Pb8Cd2SeS5Te4 (space group #8); SevenNet-0 (machine-learned potential); enthalpy of formation: -0.47 eV atom⁻¹
Zr2PtSi2 (space group Immm), neutral Pt-on-Si antisite, 35-atom cell, from the pure elements; PBEsol; formation energy E_f: 0.69 eV
LaRh2CoB (space group #123), neutral Co-on-La antisite defect, 30-atom cell, from the pure elements; PBEsol; formation energy E_f: 3.62 eV
Hf5ZrN4O6 (space group Cm); DSH; theoretical maximum gap around the Fermi energy: 5.093 eV; theoretical energy gap between occupied and unoccupied states: 5.093 eV
Hf3Ta4NbC8 (space group Cm), N substituting for C (site 2 of 8), 1 in 24; LDA; density of states within about 0.4 eV of the Fermi energy: 0.285 states/eV per atom
ordered Hf0.25Ti0.75O2 (space group #8), neutral missing O atom (site 5 of 8), 36-atom cell, from the pure elements; optB86b-vdW (remark: doubtful: it includes the strain energy of another functional's geometry); formation energy E_f: 6.16 eV
Co5Pd2 (space group #12); MGGAC; magnetic moment: 1.43 Bohr magnetons per atom
Pd5SnTe2, neutral Pd-on-Sn antisite defect in a sheet, 32-atom cell; r2SCAN; thickness t measured between outermost atomic centres: 7.234 Å; mean outward NN displacement Δr around the defect: -0.029 Å; maximum change in position of a host atom: 0.045 Å